DFT results

PBEsol+DMFT gives the (11-20) surface of SrCuO6I (P312) (10.3 Å film) a largest paramagnetic-state d-shell local moment at long times of 0.957 Bohr magnetons and a largest instantaneous d-shell magnetic moment of 0.987 Bohr magnetons.
PBEsol+DMFT predicts that CsRhSe2 (R-3m) has a largest paramagnetic-state d-shell local moment at long times of 0.000 Bohr magnetons and a largest instantaneous d-shell magnetic moment of 1.173 Bohr magnetons.
PBEsol+DMFT predicts that Ni3Si (Pm-3m) has a largest paramagnetic-state d-shell local moment at long times of 0.079 Bohr magnetons, a largest instantaneous d-shell magnetic moment of 1.002 Bohr magnetons and a m*/m_band of 1.492.
PBEsol+DMFT gives BaV3O8 (P21/m) a largest paramagnetic-state d-shell local moment at long times of 0.922 Bohr magnetons and a largest instantaneous d-shell magnetic moment of 1.595 Bohr magnetons.
PBEsol+DMFT predicts that a neutral H_i center in InMnGaF6 (P312) (27-atom supercell) has a largest paramagnetic-state d-shell local moment at long times of 4.917 Bohr magnetons and a largest instantaneous d-shell magnetic moment of 4.926 Bohr magnetons.
PBEsol+DMFT gives a (100) slab of LaCoGeN (P4/nmm) (7.6 Å thick layer) a largest paramagnetic-state d-shell local moment at long times of 0.515 Bohr magnetons, a largest instantaneous d-shell magnetic moment of 1.443 Bohr magnetons and a m*/m_band of 1.679.
PBEsol+DMFT gives PtNi2Cu3 (P-6m2) a largest paramagnetic-state d-shell local moment at long times of 0.383 Bohr magnetons, a largest instantaneous d-shell magnetic moment of 1.040 Bohr magnetons and a m*/m_band of 2.113.
PBEsol+DMFT predicts that Fe5Co3B8 (Pm) has a largest paramagnetic-state d-shell local moment at long times of 0.802 Bohr magnetons and a largest instantaneous d-shell magnetic moment of 1.836 Bohr magnetons.
PBEsol+DMFT gives a Ni_Cu center in Hf4CuZn (P4/mmm) (1 out of 4) a largest paramagnetic-state d-shell local moment at long times of 0.067 Bohr magnetons and a largest instantaneous d-shell magnetic moment of 1.029 Bohr magnetons.
PBEsol+DMFT gives a P_Si center in Sr3VSi2O8 (P-3m1) (1 out of 6) a largest paramagnetic-state d-shell local moment at long times of 2.911 Bohr magnetons and a largest instantaneous d-shell magnetic moment of 2.987 Bohr magnetons.
PBEsol+DMFT predicts that V4Ru8Ga3Si (Pmmm) has a largest paramagnetic-state d-shell local moment at long times of 0.219 Bohr magnetons, a largest instantaneous d-shell magnetic moment of 1.796 Bohr magnetons and a m*/m_band of 1.248.
PBEsol+DMFT predicts that ZrV3Mo2N6 (P3m1) has a largest paramagnetic-state d-shell local moment at long times of 0.402 Bohr magnetons and a largest instantaneous d-shell magnetic moment of 1.741 Bohr magnetons.
PBEsol+DMFT gives BaCa2Ti2H14 (I4/mmm) a largest paramagnetic-state d-shell local moment at long times of 0.000 Bohr magnetons and a largest instantaneous d-shell magnetic moment of 1.574 Bohr magnetons.
PBEsol+DMFT gives a (110) slab of VPt4 (I4/m) (4.3 Å thick layer) a largest paramagnetic-state d-shell local moment at long times of 0.589 Bohr magnetons, a largest instantaneous d-shell magnetic moment of 1.938 Bohr magnetons and a m*/m_band of 1.172.
PBEsol+DMFT predicts that a neutral V_Ti center (site 1 of 3) in Ti3PtSi4 (Pm) (32-atom supercell) has a largest paramagnetic-state d-shell local moment at long times of 0.159 Bohr magnetons and a largest instantaneous d-shell magnetic moment of 1.654 Bohr magnetons.
PBEsol+DMFT predicts that a Ca_Ba center in NaBaCoH6 (F-43m) (1 out of 4) has a largest paramagnetic-state d-shell local moment at long times of 0.000 Bohr magnetons and a largest instantaneous d-shell magnetic moment of 1.186 Bohr magnetons.